formula	system	theory	remark	E_vac − E_CBM [eV]	lab value
3R-MoS2	nanosheet, 3 layers	r2SCAN+D3(BJ)	doubtful	4.34	MoS2 (P63/mmc): electron affinity = 4 eV